DFT results

compound	space group	functional	result
trigonal barium magnesium phosphide (BaMg2P2)	#164	DFT-PBE	formation energy from the elements -1.0 eV per atom
SrRuO4	I41/a	DFT-r2SCAN	net spin moment 0.0 μ_B/atom
Ba2VO4	I4/mmm	PBE+U	formation energy from the elements -2.9 eV per atom
orthorhombic MoO2F	#63	r2SCAN+rVV10	formation energy from the elements -2.3 eV per atom